Na3V6N11 (P4bm), +3.6% biaxial strain in (100), no Poisson relaxation | r2SCAN+D3(BJ) | calculated band gap E_g 0.95 eV